DFT results

DFT (PBEsol) predicts that magnesium cadmium zinc oxide (Mg$_2$CdZnO$_4$) (R3m) has an effective mass of electrons of 0.25 mₑ.
DD-RSH-CAM predicts that Br4K2RbTl (P2/m) (fixed RbK2TlCl4 cell) has a calculated band-gap energy of 5.87 eV.
DFT (PBEsol) predicts that manganese(II) selenide (MnSe) (R$\bar{3}$m) has a maximum atom-resolved spin moment of 4.156 μ_B.
DFT (PBEsol) predicts that Sn$_3$Si$_5$GeC$_3$ (Cm) ((001) plane strained biaxially by +1.5%) has an average volume per atom of 18.6 A^3/atom.
MACE-MPA-0 (machine-learned potential) predicts that NiAs-type magnesium selenide (P6$_3$/mmc) has an average volume per atom of 21.1 A^3/atom.
r2SCAN meta-GGA predicts that CuIn$_4$Sb$_4$S (R3m) (in the unit cell of CdIn$_4$Sb$_4$S) has a wavenumber of the lowest-lying optical phonon at the Brillouin zone centre (negative if imaginary) of -112.8 1/cm.
DFT (PBEsol) predicts that cadmium zinc oxide (CdZn$_4$O$_5$) (R3m) ((0001) plane strained biaxially by +1%) has a total energy per atom referenced to zero strain of 1.538 meV per atom and a mean in-plane normal stress in the tension-positive convention of 1.958 GPa.
DFT (PBEsol) predicts that lutetium sulfide (Lu$_4$S) (R$\bar{3}$m) has a bulk modulus B of 57 GPa.
SevenNet-0+D3(BJ) (machine-learned potential) predicts that TlNbO4 (P2/c) has a Voigt–Reuss–Hill shear modulus of 36.47 GPa, a Hill Young's modulus E$_H$ of 100.2 GPa, a Poisson's ratio (Hill) of 0.373, an aggregate compressional wave velocity V$_P$ of 4.828 km/s, a transverse wave speed c$_T$ in a polycrystalline solid of 2.172 km/s and an elastic Debye temperature θ$_D$ of 310.7 K.
DFT (PBEsol) predicts that chromium indium boride (Cr$_2$InB$_2$) (Cmmm) (under uniaxial strain of +4.5% in the [010] direction, other dimensions fixed) (remark: without LO-TO splitting) has a top zone-centre optical mode of 898 1/cm.
DD-RSH-CAM predicts that rhombohedral perovskite BiAlO$_3$ (+6.75% shear, axes [1$\bar{1}$00] and [11$\bar{2}$0]) has a calculated E$_g$^dir of 4.336 eV.
HSE06 hybrid DFT gives the Ta-Nb-W compound TaNbW$_2$ (Fm$\bar{3}$m) an average volume per atom of 16.7 A^3/atom.